Simulation summary

crystal & symmetry & method & volume [Å³ per atom] \\
\hline
Ni₄Pd₄Te & #139 & r2SCAN & 13.9 \\
InNiPt₂ & #123 & r2SCAN & 15.1 \\
AlB₃Ga₂ & #2 & r2SCAN & 11.9 \\
InNbTe3 & Amm2 & r2SCAN+rVV10 & 28.3 \\
As₂SnTe₄ & #166 & r2SCAN+rVV10 & 29.1 \\
Be₄Te₅Zn & #119 & r2SCAN+rVV10 & 23.5 \\
Cu₂LaV₂ & #166 & r2SCAN & 18.0 \\
Co₇Cr₄Ga₃ & #166 & r2SCAN & 11.4 \\
FeGaGe2 & P-3m1 & r2SCAN & 18.7 \\
O₆SiV₂ & #4 & r2SCAN+U & 10.7 \\
InIrO₅Ti & #26 & r2SCAN+U & 10.8 \\
In₃N₅Y₂ & #166 & r2SCAN & 13.4 \\